{"formula": "C14H12ClCoN11", "sg": "P2_1, #4", "xc": "DFT-HSE06", "calculated band gap [eV]": 4.08}
{"formula": "PaCa2LiTe4", "sg": "P2/m, #10", "xc": "DFT-HSE06", "calculated band gap [eV]": 0.00}
{"formula": "Sc4MgRh", "sg": "F-43m", "xc": "DFT-r2SCAN", "calculated band gap [eV]": 0.00}
{"formula": "AuNi4La2P3", "sg": "P-4m2, #115", "xc": "DFT-r2SCAN", "calculated band gap [eV]": 0.00}
{"formula": "Y3Sb2Te", "sg": "Immm", "xc": "r2SCAN+rVV10", "calculated band gap [eV]": 0.00}
{"formula": "PaMnTeS2", "sg": "P2_1/m, #11", "xc": "DFT-HSE06", "calculated band gap [eV]": 0.84}
{"formula": "GaCuAg2S4", "sg": "I-4, #82", "xc": "DFT-HSE06", "calculated band gap [eV]": 0.00}
{"formula": "PbCs6S4", "sg": "P6_3mc, #186", "xc": "DFT-HSE06", "calculated band gap [eV]": 2.51}
{"formula": "Zr2NH2", "sg": "P-3m1, #164", "xc": "DFT-r2SCAN", "calculated band gap [eV]": 0.00}
{"formula": "RbAmS2", "sg": "R-3m", "xc": "DFT-HSE06", "calculated band gap [eV]": 1.42}
{"formula": "AgDyPbCl6", "sg": "P-31c, #163", "xc": "DFT-HSE06", "remark": "4f levels left out", "calculated band gap [eV]": 4.39}
{"formula": "rhodochrosite (MnCO3)", "xc": "GW (G₀W₀@r2SCAN)", "calculated band gap [eV]": 6.34}
{"formula": "Sn2Rh2Ca", "sg": "I4/mmm, #139", "xc": "DFT-r2SCAN", "calculated band gap [eV]": 0.00}
{"formula": "Fe2SrAsN", "sg": "Cmcm, #63", "xc": "DFT-HSE06", "calculated band gap [eV]": 0.00}
{"formula": "CrSbO5", "sg": "C2/c, #15", "xc": "DFT-HSE06", "calculated band gap [eV]": 2.38}
{"formula": "BaMoAs2O8", "sg": "P-3, #147", "xc": "DFT-HSE06", "calculated band gap [eV]": 2.20}
{"formula": "Al2BaSi3O4N4", "sg": "Cmc2_1, #36", "xc": "DFT-HSE06", "calculated band gap [eV]": 4.95}
{"formula": "BaCu2CoSe4", "sg": "Ama2", "xc": "DFT-HSE06", "calculated band gap [eV]": 0.00}
{"formula": "Sr2YSbO6", "sg": "P21/c", "xc": "GW (G₀W₀@r2SCAN)", "calculated band gap [eV]": 6.49}
{"formula": "Sn2NpLiCl8", "sg": "P-1, #2", "xc": "DFT-HSE06", "calculated band gap [eV]": 3.27}
{"formula": "NiHgCsCl6", "sg": "C2, #5", "xc": "r2SCAN+U+rVV10", "calculated band gap [eV]": 0.30}
{"formula": "inverse Heusler AlNiMn2", "xc": "DFT-r2SCAN", "calculated band gap [eV]": 0.00}
{"formula": "TaHf3Sc3N8", "sg": "R-3m, #166", "xc": "DFT-HSE06", "calculated band gap [eV]": 0.00}
{"formula": "RuTi2Sr3O9", "sg": "P-3m1, #164", "xc": "DFT-HSE06", "calculated band gap [eV]": 0.63}